Simulation summary

slab model of the monoclinic ZrO2 (-111) surface (P21/c, free-standing, 3 cation layers), surface loading of 4 H2O for every 44 Å² of each face; HSE06 on r²SCAN+rVV10 geometries (remark: not checked against measurements); energy relative to the bulk monoclinic (P21/c) phase and free H2O at 0 K: -132.1 meV per cation
slab model of the monoclinic Hf0.5Zr0.5O2 (110) surface (P21/c, free-standing, 8 cation layers), Hf and Zr on alternating planes, each surface covered with 5 H2O per 38 Å² cell; LDA on r²SCAN+rVV10 geometries (remark: not checked against measurements); energy relative to the bulk monoclinic (P21/c) phase and free H2O at 0 K: -444.4 meV per cation; energy of the crystal that it was cut from relative to the bulk monoclinic (P21/c) phase: 0.3 meV per cation
a free-standing (010) film of 4 cation layers cut from polar orthorhombic (Pca21) HfO2, polar axis c, with 2 H2O taken up on each face per 26 Å² cell; r²SCAN+rVV10 (remark: not checked against measurements); energy relative to the bulk monoclinic (P21/c) phase and free H2O at 0 K: -13.6 meV per cation; energy of the crystal that it was cut from relative to the bulk monoclinic (P21/c) phase: 44.8 meV per cation